TiTaSi, slab cut parallel to the (100) plane, about 11 Å thick (on the ordered crystal's own axes), with Nb for the outermost Ti by r2SCAN → N(E) within ~0.2 eV of E_F 0.712 states/eV per atom
Zr3AlN (space group Cmcm) by WC → N(E) within ~0.2 eV of E_F 0.620 states/eV per atom
YCu4P2 (space group No. 136), (001)-oriented surface, 7.5 Å film by r2SCAN+SOC → N(E) within ~0.2 eV of E_F 0.272 states/eV per atom
PtAg (space group No. 164), (10-10)-oriented surface, 9.6 Å film by PBEsol (remark: doubtful: the cells may differ in a second way, such as a distortion that only some of them made, so their differences needn't come from the stated change) → N(E) within ~0.2 eV of E_F 0.746 states/eV per atom